First-principles data

* ordered Ta0.25Nb0.75Pd2 (Immm): GGA-PBEsol (remark: doubtful: it relaxed to a cell whose proportions differ from the given one's by over 8%) mean atomic volume 15.6 Å3/atom
* Y2RhGa3 (P63/mmc): PET-OMAD-S (machine-learned potential) mean atomic volume 18.1 Å3/atom
* YCuSe2 (P3m1): r²SCAN mean atomic volume 23.1 Å3/atom
* A15 V3As (Pm-3n): r²SCAN mean atomic volume 13.1 Å3/atom
* Co2CuNiP2 (P-4m2): r²SCAN mean atomic volume 11.0 Å3/atom
* SnSeTe (C2): PBEsol+D3 mean atomic volume 30.0 Å3/atom
* Ag2GeSiS4 (Pmn21): GGA-PBEsol mean atomic volume 20.9 Å3/atom
* Co2ZnB (P21/m): r²SCAN mean atomic volume 9.8 Å3/atom
* Rh4Ni3Ge (I4/mmm): GGA-PBEsol mean atomic volume 12.4 Å3/atom
* Ca3Tl4Al2 (C2/m): r²SCAN mean atomic volume 26.4 Å3/atom
* RbNaMg2Bi2 (P4mm): GGA-PBEsol mean atomic volume 32.9 Å3/atom
* K2HfTiS4 (P2/m): r²SCAN mean atomic volume 21.4 Å3/atom
* Pd3TeS2 (R32): r²SCAN mean atomic volume 18.2 Å3/atom
* La5ScAs2S (Cm): SevenNet-l3i5 (machine-learned potential) (remark: doubtful: it relaxed to a cell whose proportions differ from the given one's by over 8%) mean atomic volume 29.3 Å3/atom
* ZrTi3Ta2Ge4 (Amm2): optB88-vdW mean atomic volume 17.0 Å3/atom
* CrTaC2 (P4/mmm): GGA-PBEsol mean atomic volume 10.0 Å3/atom
* TaNbCoSi2 (Imm2): PET-OMat-S (machine-learned potential) mean atomic volume 14.2 Å3/atom
* CaNi2In2 (P-1): r²SCAN mean atomic volume 20.0 Å3/atom
* In3GaV4O16 (C2): PET-MAD-S 1.6+D3(BJ) (machine-learned potential) mean atomic volume 10.6 Å3/atom
* Y2OIBr (C2/m): r2SCAN+D3(BJ) mean atomic volume 27.4 Å3/atom
* RuIr3 (P63/mmc): MACE-MPA-0 (machine-learned potential) mean atomic volume 14.2 Å3/atom
* Cu2NiGeO5 (C2/m): GGA-PBEsol (remark: doubtful) mean atomic volume 11.6 Å3/atom
* MgPb2HgSe4 (I-42m): GGA-PBEsol mean atomic volume 32.8 Å3/atom
* Hf4B3C (Pm-3m): r²SCAN mean atomic volume 13.6 Å3/atom
* NaN3 (R-3m): PET-OMat-S (machine-learned potential) mean atomic volume 15.2 Å3/atom
* Rb2MgClBr3 (Immm): PET-OMAD-S (machine-learned potential) mean atomic volume 31.7 Å3/atom
* PbTa2V2O11 (R-3m): GGA-PBEsol mean atomic volume 15.0 Å3/atom
* MgBe3Cd2Se6 (P1): HSE mean atomic volume 22.0 Å3/atom
* Sn2CdS3 (I4/mmm): HSE mean atomic volume 23.9 Å3/atom
* SnCo3Ge2 (P6/mmm): PET-OMat-S (machine-learned potential) mean atomic volume 14.8 Å3/atom
* Zr2WCr3 (R-3m): r²SCAN mean atomic volume 15.8 Å3/atom
* UVMoO6 (Cm): PET-OMat-S (machine-learned potential) mean atomic volume 13.2 Å3/atom